First-principles data

[r2SCAN meta-GGA] interstitial C at the asymmetric 35.4° grain boundary (1 -4 1)/(-11 -4 5) (Σ27) in fcc Cu, site ranked 35 of 65 from the most stable by a learned potential, 1.23 solute atoms per nm²: shortest C-Cu distance = 1.91 Å, Bader charge of the C solute = -0.99 e, Voronoi volume of the C solute = 7.7 Å³